{"compound": "ThCr2Si2-type RbCo2Se2", "method": "r2SCAN", "field gradient Vzz (Rb) [×10²¹ V/m²]": -3.70, "field gradient's asymmetry (Rb)": 0.54, "quadrupole coupling size (Rb) [MHz]": 12.0, "highest NQR line (Rb) [MHz]": 6.26, "field gradient Vzz (Co) [×10²¹ V/m²]": 8.81, "field gradient's asymmetry (Co)": 0.43}
{"compound": "lanthanum palladium silicide (La2Pd6Si)", "space_group": "Immm, No. 71", "method": "r2SCAN", "field gradient Vzz (La) [×10²¹ V/m²]": 0.74, "field gradient's asymmetry (La)": 0.64, "quadrupole coupling size (La) [MHz]": 3.69, "highest NQR line (La) [MHz]": 0.756, "field gradient Vzz (Si) [×10²¹ V/m²]": 0.95, "field gradient's asymmetry (Si)": 0.15}
{"compound": "sodium radium hydride (NaRaH3)", "space_group": "Pm-3m, No. 221", "method": "r2SCAN", "field gradient Vzz (Na) [×10²¹ V/m²]": 0.00, "field gradient Vzz (Ra) [×10²¹ V/m²]": 0.00, "field gradient Vzz (H) [×10²¹ V/m²]": 0.178, "field gradient's asymmetry (H)": 0.00, "quadrupole coupling size (H) [MHz]": 0.012, "highest NQR line (H) [MHz]": 0.009}
{"compound": "Ti6AlBi", "space_group": "Amm2", "method": "r2SCAN", "field gradient Vzz (Al) [×10²¹ V/m²]": 0.55, "field gradient's asymmetry (Al)": 0.73, "quadrupole coupling size (Al) [MHz]": 1.96, "highest NQR line (Al) [MHz]": 0.542, "field gradient Vzz (Bi) [×10²¹ V/m²]": 9.78, "field gradient's asymmetry (Bi)": 0.39}
{"compound": "cubic K2NiFe(CN)6", "method": "r2SCAN", "field gradient Vzz (K) [×10²¹ V/m²]": 0.00, "field gradient Vzz (Ni) [×10²¹ V/m²]": 0.00, "field gradient Vzz (Fe) [×10²¹ V/m²]": 0.00, "field gradient Vzz (C) [×10²¹ V/m²]": -6.01, "field gradient's asymmetry (C)": 0.00, "field gradient Vzz (N) [×10²¹ V/m²]": -5.41}
{"compound": "Sb(N3)3", "space_group": "P-1", "method": "r²SCAN+rVV10", "field gradient Vzz (Sb) [×10²¹ V/m²]": -29.6, "field gradient's asymmetry (Sb)": 0.13, "quadrupole coupling size (Sb) [MHz]": 389, "highest NQR line (Sb) [MHz]": 116}
{"compound": "Ca2Ni4ZnSn3 intermetallic", "space_group": "P-4m2, No. 115", "method": "r2SCAN", "field gradient Vzz (Ca) [×10²¹ V/m²]": 0.21, "field gradient's asymmetry (Ca)": 0.98, "quadrupole coupling size (Ca) [MHz]": 0.210, "highest NQR line (Ca) [MHz]": 0.040, "field gradient Vzz (Zn) [×10²¹ V/m²]": 3.15, "field gradient's asymmetry (Zn)": 0.00}
{"compound": "AsPSe4", "space_group": "C2/c, No. 15", "method": "r²SCAN+rVV10", "field gradient Vzz (As) [×10²¹ V/m²]": -6.82, "field gradient's asymmetry (As)": 0.78, "quadrupole coupling size (As) [MHz]": 51.3, "highest NQR line (As) [MHz]": 28.2, "field gradient Vzz (P) [×10²¹ V/m²]": -1.27, "field gradient's asymmetry (P)": 0.33}